DFT results

We ran DFT-r2SCAN on Ca on ZnS(001) and found that its interface energy per unit area is -5.17 J/m².

We ran r2SCAN+rVV10 on a tetragonal TiAl (101)/orthorhombic WTe$_{2}$ (001) junction and found that its work of separation per unit area is 0.967 J/m², its minimum distance across the interface d$_{min}$ is 2.68 angstrom and its ΔΦ (film relative to the substrate) is -0.279 eV.

When trigonal SnSe$_{2}$ (0001) on rhombohedral MoS$_{2}$ (0001) is calculated with r2SCAN+rVV10 with HSE06 band edges, the ΔE$_{v}$ (film relative to the substrate) is -0.604 eV and the ΔE$_{c}$ (film relative to the substrate) is -0.746 eV.

We ran r2SCAN+rVV10 on a cubic MgO (100)/cubic BeTe (100) junction, fit 2 and found that its work of separation per unit area is 1.16 J/m², its minimum distance across the interface d$_{min}$ is 1.56 angstrom and its potential step due to the interface dipole is -3.18 eV.

We ran r2SCAN+rVV10 with HSE06 band edges on hexagonal MoS$_{2}$ (0001) on tetragonal CuBS$_{2}$ (110) and found that its ΔE$_{v}$ (film relative to the substrate) is 0.351 eV and its ΔE$_{c}$ (film relative to the substrate) is -0.939 eV.

When tetragonal In (101)/cubic CsPbCl$_{3}$ (110), fit 3 is calculated with r2SCAN+rVV10 with HSE06 band edges (remark: this method failed a lab check: a barrier's change between two metals on one substrate), the p-type Schottky barrier height is 1.41 eV.

We ran r2SCAN with HSE06 band edges on ScSi/InP (110) (remark: this method failed a lab check: a barrier's change between two contacts on one III–V crystal; this method failed a lab check: a barrier's change between two nitrides or other such compounds on Si or Ge) and found that its n-type Schottky barrier height is 0.292 eV and its p-type Schottky barrier height is 1.04 eV.

We ran r2SCAN+rVV10 on a trigonal Ni$_{2}$In$_{3}$ (10$\bar{1}$0)/hexagonal GaN (10$\bar{1}$0) junction (remark: this method failed a lab check: work of separation) and found that its work of separation per unit area is 1.83 J/m².

When a cubic RuAl (110)/cubic KI (100) junction is calculated with r2SCAN+rVV10, the minimum distance across the interface d$_{min}$ is 2.90 angstrom and the potential step due to the interface dipole is 2.15 eV.

We ran DFT-r2SCAN on trigonal GaTi$_{4}$C$_{5}$ [P3m1, no. 156] and found that its V/N is 11 Å³/atom.

When a cubic K (110)/cubic YB$_{12}$ (110) junction, fit 3 is calculated with r2SCAN+rVV10, the work of separation per unit area is 1.43 J/m², the minimum distance across the interface d$_{min}$ is 2.91 angstrom and the ΔΦ (film relative to the substrate) is -2.87 eV.

We ran DFT-r2SCAN on the (511) orthorhombic W$_{9}$Nb surface [Cmmm, no. 65] and found that its E$_{vac}$ − E$_{F}$ is 4.8 eV.

When Mn2VAl (Fm-3m) is measured, the saturation moment per atom is 0.455 μB (L2_1). We ran DFT-r2SCAN on Mn2VAl [Fm-3m] and found that its net magnetic moment μ is 1.0 Bohr magnetons per atom.

We ran r2SCAN+rVV10 on Ti (0001) on top of ZrO2-ended BaZrO$_{3}$ (001) (remark: this method failed a lab check: a work of adhesion's change between two substrates) and found that its interface separation energy is 2.12 J/m², its adhesion work (no more than twice the surface energy of the metal) is 2.12 J/m² and its contact angle θ is 96.7 deg.

When a rhombohedral Al$_{2}$O$_{3}$ (11$\bar{2}$3)/cubic BN (100) junction is calculated with r2SCAN+rVV10, the work of separation per unit area is 3.17 J/m², the minimum distance across the interface d$_{min}$ is 1.46 angstrom and the potential step due to the interface dipole is -1.95 eV.

We ran r2SCAN+rVV10 with HSE06 band edges on cubic KI (100) on tetragonal KAgO (211) and found that its ΔE$_{v}$ (film relative to the substrate) is -1.37 eV and its ΔE$_{c}$ (film relative to the substrate) is 0.384 eV.